According to HSE06 on r2SCAN+rVV10 geometries, sphalerite-type Al0.67Sc0.33N with 4.17% Be occupancy of the cation sites and 4.17% O occupancy of the anion sites (cell and ions relaxed to zero stress, single Al30Sc16Be2N46O2 SQS cell) (remark: not checked against measurements) has a highest occupied level relative to that of the wurtzite phase, aligned at the anions of -0.20 eV and a conduction band minimum relative to that of the wurtzite phase, anion-aligned of -0.74 eV.
At the HSE06 on r2SCAN+rVV10 geometries level, layered hexagonal (held flat) Ga0.75Sc0.25N with Y on 8.33% of the cation sites (stress-free, one quasi-random Ga32Sc12Y4N48 cell) (remark: not checked against measurements) shows a highest occupied level relative to that of the wurtzite phase, aligned at the anions of 0.80 eV and a conduction band minimum relative to that of the wurtzite phase, anion-aligned of -0.12 eV.
According to HSE06 on r2SCAN+rVV10 geometries, NaCl-type AlN with Sc substituting 50% of the cations (cell and ions relaxed to zero stress, single Al24Sc24N48 SQS cell) (remark: not checked against measurements) has a highest occupied level relative to that of the wurtzite phase, aligned at the anions of 0.76 eV and a conduction band minimum relative to that of the wurtzite phase, anion-aligned of -0.84 eV.
According to HSE06 on r2SCAN+rVV10 geometries, Zn-Ti co-doped h-BN-like GaN (8.33% Zn, 8.33% Ti of cation sites), constrained to be planar (cell and ions relaxed to zero stress, single Ga40Zn4Ti4N48 SQS cell) (remark: not checked against measurements) has a highest occupied level relative to that of the wurtzite phase, aligned at the anions of 0.29 eV and a conduction band minimum relative to that of the wurtzite phase, anion-aligned of 0.25 eV.
According to HSE06 on r2SCAN+rVV10 geometries, NaCl-type Al0.83Sc0.17N with Y substituting 2.08% of the cations (cell and ions relaxed to zero stress, single Al39Sc8YN48 SQS cell) (remark: not checked against measurements) has a highest occupied level relative to that of the wurtzite phase, aligned at the anions of 1.24 eV and a conduction band minimum relative to that of the wurtzite phase, anion-aligned of -0.66 eV.
According to HSE06 on r2SCAN+rVV10 geometries, Mg+V co-substituted rocksalt AlN (cation-site fractions: 33.3% Mg, 16.7% V) (cell and ions relaxed to zero stress, single Al24Mg16V8N48 SQS cell) (remark: not checked against measurements) has a highest occupied level relative to that of the wurtzite phase, aligned at the anions of -0.27 eV and a conduction band minimum relative to that of the wurtzite phase, anion-aligned of -0.10 eV.
At the HSE06 on r2SCAN+rVV10 geometries level, layered hexagonal (held flat) GaN with Zn on 12.5% of the cation sites and Hf on 12.5% of the cation sites (stress-free, one quasi-random Ga36Zn6Hf6N48 cell) (remark: not checked against measurements) shows a highest occupied level relative to that of the wurtzite phase, aligned at the anions of 0.38 eV and a conduction band minimum relative to that of the wurtzite phase, anion-aligned of 0.03 eV.
According to HSE06 on r2SCAN+rVV10 geometries, the zinc-blende phase of AlN in which beryllium substitution for 12.5% of the cations is compensated by vacancies on 4.17% of the nitrogen sublattice (cell and ions relaxed to zero stress, single Al42Be6N46 SQS cell) (remark: not checked against measurements) has a highest occupied level relative to that of the wurtzite phase, aligned at the anions of -0.11 eV and a conduction band minimum relative to that of the wurtzite phase, anion-aligned of -0.42 eV.
According to HSE06 on r2SCAN+rVV10 geometries, NaCl-type Zn0.67Mg0.33O with Be substituting 8.33% of the cations (cell and ions relaxed to zero stress, single Zn28Mg16Be4O48 SQS cell) (remark: not checked against measurements) has a highest occupied level relative to that of the wurtzite phase, aligned at the anions of 0.50 eV and a conduction band minimum relative to that of the wurtzite phase, anion-aligned of 0.57 eV.
According to HSE06 on r2SCAN+rVV10 geometries, Ca+Zr co-substituted rocksalt GaN (cation-site fractions: 8.33% Ca, 8.33% Zr) (cell and ions relaxed to zero stress, single Ga40Ca4Zr4N48 SQS cell) (remark: not checked against measurements) has a highest occupied level relative to that of the wurtzite phase, aligned at the anions of 0.11 eV and a conduction band minimum relative to that of the wurtzite phase, anion-aligned of 0.09 eV.
According to HSE06 on r2SCAN+rVV10 geometries, rock salt AlN with Sc on 25% of the cation sites (stress-free, one quasi-random Al36Sc12N48 cell) (remark: not checked against measurements) has a highest occupied level relative to that of the wurtzite phase, aligned at the anions of 1.05 eV and a conduction band minimum relative to that of the wurtzite phase, anion-aligned of -0.27 eV.
At the HSE06 on r2SCAN+rVV10 geometries level, layered hexagonal (held flat) GaN with Sc on 37.5% of the cation sites (stress-free, one quasi-random Ga30Sc18N48 cell) (remark: not checked against measurements) shows a highest occupied level relative to that of the wurtzite phase, aligned at the anions of 0.91 eV and a conduction band minimum relative to that of the wurtzite phase, anion-aligned of -0.03 eV.
At the HSE06 on r2SCAN+rVV10 geometries level, planar-constrained hexagonal h-AlN with 33.3% of the cations replaced by Ga (cell and ions relaxed to zero stress, single Al32Ga16N48 SQS cell) (remark: not checked against measurements) shows a highest occupied level relative to that of the wurtzite phase, aligned at the anions of 1.00 eV and a conduction band minimum relative to that of the wurtzite phase, anion-aligned of 0.20 eV.
According to HSE06 on r2SCAN+rVV10 geometries, zb-Al0.75Sc0.25N:Zr with Zr on 12.5% of cation sites and compensating cation vacancies on 4.17% (cell and ions relaxed to zero stress, single Al28Sc12Zr6N48 SQS cell) (remark: not checked against measurements) has a highest occupied level relative to that of the wurtzite phase, aligned at the anions of 0.44 eV and a conduction band minimum relative to that of the wurtzite phase, anion-aligned of -0.54 eV.
According to HSE06 on r2SCAN+rVV10 geometries, sphalerite-type AlN with Y occupying 33.3% of the cation sublattice (cell and ions relaxed to zero stress, single Al32Y16N48 SQS cell) (remark: not checked against measurements) has a highest occupied level relative to that of the wurtzite phase, aligned at the anions of -0.07 eV and a conduction band minimum relative to that of the wurtzite phase, anion-aligned of -0.28 eV.
At the HSE06 on r2SCAN+rVV10 geometries level, zinc blende AlN with Zn on 6.25% of the cation sites and Mo on 2.08% of the cation sites (stress-free, one quasi-random Al44Zn3MoN48 cell) (remark: not checked against measurements) shows a highest occupied level relative to that of the wurtzite phase, aligned at the anions of 0.01 eV and a conduction band minimum relative to that of the wurtzite phase, anion-aligned of 0.31 eV.
According to HSE06 on r2SCAN+rVV10 geometries, rock salt Al0.67Sc0.33N with compensating vacancies on 2.08% of the cation sites and compensating vacancies on 2.08% of the N sites (stress-free, one quasi-random Al31Sc16N47 cell) (remark: not checked against measurements) has a highest occupied level relative to that of the wurtzite phase, aligned at the anions of 0.35 eV and a conduction band minimum relative to that of the wurtzite phase, anion-aligned of 0.60 eV.
According to HSE06 on r2SCAN+rVV10 geometries, Zn-Zr co-doped h-BN-like AlN (8.33% Zn, 8.33% Zr of cation sites), constrained to be planar (cell and ions relaxed to zero stress, single Al40Zn4Zr4N48 SQS cell) (remark: not checked against measurements) has a highest occupied level relative to that of the wurtzite phase, aligned at the anions of 0.69 eV and a conduction band minimum relative to that of the wurtzite phase, anion-aligned of 0.33 eV.
At the HSE06 on r2SCAN+rVV10 geometries level, planar-constrained hexagonal h-AlN with 33.3% of the cations replaced by Dy (cell and ions relaxed to zero stress, single Al32Dy16N48 SQS cell) (remark: not checked against measurements; 4f levels left out) shows a highest occupied level relative to that of the wurtzite phase, aligned at the anions of 0.97 eV and a conduction band minimum relative to that of the wurtzite phase, anion-aligned of -0.49 eV.
At the HSE06 on r2SCAN+rVV10 geometries level, layered hexagonal (held flat) ZnO with Be on 33.3% of the cation sites (stress-free, one quasi-random Zn32Be16O48 cell) (remark: not checked against measurements) shows a highest occupied level relative to that of the wurtzite phase, aligned at the anions of 0.02 eV and a conduction band minimum relative to that of the wurtzite phase, anion-aligned of -0.04 eV.
At the HSE06 on r2SCAN+rVV10 geometries level, NaCl-type AlN with Ga substituting 50% of the cations (cell and ions relaxed to zero stress, single Al24Ga24N48 SQS cell) (remark: not checked against measurements) shows a highest occupied level relative to that of the wurtzite phase, aligned at the anions of 0.54 eV and a conduction band minimum relative to that of the wurtzite phase, anion-aligned of -0.38 eV.
At the HSE06 on r2SCAN+rVV10 geometries level, Mg-Si co-doped h-BN-like AlN (16.7% Mg, 16.7% Si of cation sites), constrained to be planar (cell and ions relaxed to zero stress, single Al32Mg8Si8N48 SQS cell) (remark: not checked against measurements) shows a highest occupied level relative to that of the wurtzite phase, aligned at the anions of 0.34 eV and a conduction band minimum relative to that of the wurtzite phase, anion-aligned of 0.21 eV.
According to HSE06 on r2SCAN+rVV10 geometries, sphalerite-type AlN with Gd occupying 4.17% of the cation sublattice (cell and ions relaxed to zero stress, single Al46Gd2N48 SQS cell) (remark: not checked against measurements; 4f levels left out) has a highest occupied level relative to that of the wurtzite phase, aligned at the anions of 0.01 eV and a conduction band minimum relative to that of the wurtzite phase, anion-aligned of -0.99 eV.
According to HSE06 on r2SCAN+rVV10 geometries, planar-constrained hexagonal h-GaN with 12.5% of the cations replaced by B (cell and ions relaxed to zero stress, single Ga42B6N48 SQS cell) (remark: not checked against measurements) has a highest occupied level relative to that of the wurtzite phase, aligned at the anions of 0.07 eV and a conduction band minimum relative to that of the wurtzite phase, anion-aligned of -0.28 eV.
At the HSE06 on r2SCAN+rVV10 geometries level, sphalerite-type GaN with Sb occupying 4.17% of the cation sublattice (cell and ions relaxed to zero stress, single Ga46Sb2N48 SQS cell) (remark: not checked against measurements) shows a highest occupied level relative to that of the wurtzite phase, aligned at the anions of 0.61 eV and a conduction band minimum relative to that of the wurtzite phase, anion-aligned of -0.04 eV.
At the HSE06 on r2SCAN+rVV10 geometries level, Ca-Zr co-doped h-BN-like AlN (8.33% Ca, 8.33% Zr of cation sites), constrained to be planar (cell and ions relaxed to zero stress, single Al40Ca4Zr4N48 SQS cell) (remark: not checked against measurements) shows a highest occupied level relative to that of the wurtzite phase, aligned at the anions of 0.66 eV and a conduction band minimum relative to that of the wurtzite phase, anion-aligned of 0.08 eV.
At the HSE06 on r2SCAN+rVV10 geometries level, sphalerite-type AlN with Sc occupying 16.7% of the cation sublattice (cell and ions relaxed to zero stress, single Al40Sc8N48 SQS cell) (remark: not checked against measurements) shows a highest occupied level relative to that of the wurtzite phase, aligned at the anions of -0.19 eV and a conduction band minimum relative to that of the wurtzite phase, anion-aligned of -0.71 eV.
At the HSE06 on r2SCAN+rVV10 geometries level, Ca-Ta co-doped h-BN-like AlN (33.3% Ca, 16.7% Ta of cation sites), constrained to be planar (cell and ions relaxed to zero stress, single Al24Ca16Ta8N48 SQS cell) (remark: not checked against measurements) shows a highest occupied level relative to that of the wurtzite phase, aligned at the anions of -0.33 eV and a conduction band minimum relative to that of the wurtzite phase, anion-aligned of -0.43 eV.
According to HSE06 on r2SCAN+rVV10 geometries, layered hexagonal (held flat) GaN with Ca on 16.7% of the cation sites and Zr on 16.7% of the cation sites (stress-free, one quasi-random Ga32Ca8Zr8N48 cell) (remark: not checked against measurements) has a highest occupied level relative to that of the wurtzite phase, aligned at the anions of 0.19 eV and a conduction band minimum relative to that of the wurtzite phase, anion-aligned of -0.05 eV.
According to HSE06 on r2SCAN+rVV10 geometries, planar-constrained hexagonal h-ZnO with 16.7% of the cations replaced by Cd (cell and ions relaxed to zero stress, single Zn40Cd8O48 SQS cell) (remark: not checked against measurements) has a highest occupied level relative to that of the wurtzite phase, aligned at the anions of -0.05 eV and a conduction band minimum relative to that of the wurtzite phase, anion-aligned of 0.03 eV.
At the HSE06 on r2SCAN+rVV10 geometries level, Zn+Mo co-substituted rocksalt GaN (cation-site fractions: 12.5% Zn, 4.17% Mo) (cell and ions relaxed to zero stress, single Ga40Zn6Mo2N48 SQS cell) (remark: not checked against measurements) shows a highest occupied level relative to that of the wurtzite phase, aligned at the anions of -0.41 eV and a conduction band minimum relative to that of the wurtzite phase, anion-aligned of -0.01 eV.
At the HSE06 on r2SCAN+rVV10 geometries level, Zn-Nb co-doped h-BN-like GaN (25% Zn, 12.5% Nb of cation sites), constrained to be planar (cell and ions relaxed to zero stress, single Ga30Zn12Nb6N48 SQS cell) (remark: not checked against measurements) shows a highest occupied level relative to that of the wurtzite phase, aligned at the anions of -0.44 eV and a conduction band minimum relative to that of the wurtzite phase, anion-aligned of -0.30 eV.